Calculated properties

formula	symmetry	functional	energy separation between the two highest valence bands [eV]
BaLaF5	C2/c	DFT-r2SCAN	0.00